{"compound": "the reaction Ni(Me-amd)2* → Ni(Me-amd)* + Me-amd* on Ni/Si-terminated NiSi(111) precovered with 1.3 Me-amd per nm²", "system": "1.54 nm² cell, Me-amd: N,N'-dimethylacetamidinate", "method": "RPBE//rev-vdW-DF2", "remark": "the surface itself rearranges; the top lies below the separated reactants or products", "intrinsic activation energy of the surface step, from the adsorbed reactant [eV]": -0.10, "ETS relative to the gas-phase reactant [eV]": -1.20, "difference in gas-referenced transition-state energy between the covered and clean surfaces (covered − clean) [eV]": 1.01}
{"compound": "dissociation of adsorbed SiH₂OH into adsorbed SiHOH and H on Ru(101̄1)", "method": "rev-vdW-DF2", "remark": "this method missed its lab check", "intrinsic activation energy of the surface step, from the adsorbed reactant [eV]": 0.01}
{"compound": "the reaction Al(CH3)3* → Al(CH3)2* + CH3* on Al-terminated RuAl(100) precovered with 5.6 Cl per nm²", "system": "1.07 nm² cell", "method": "r²SCAN+rVV10//rev-vdW-DF2", "remark": "the same calculation in rev-vdW-DF2 missed its lab check on clean surfaces' barriers; the search may have missed a lower arrangement of the layer", "intrinsic activation energy of the surface step, from the adsorbed reactant [eV]": 0.70, "Ea of the reverse step, with the products adsorbed apart as the reference [eV]": 0.72, "ETS relative to the gas-phase reactant [eV]": -1.51, "difference in gas-referenced transition-state energy between the covered and clean surfaces (covered − clean) [eV]": -0.93}
{"compound": "the reaction MoCl4* → MoCl3* + Cl* on Mo(110) precovered with 7.1 NH per nm²", "system": "1.12 nm² cell", "method": "rev-vdW-DF2", "remark": "this method missed its lab check on clean surfaces' barriers; the layer rearranges into a higher form than its reference, and a lower one may exist; it may split as it lands; the layer has a lower arrangement that the search missed; the search may have missed a lower arrangement of the layer", "intrinsic activation energy of the surface step, from the adsorbed reactant [eV]": 0.31}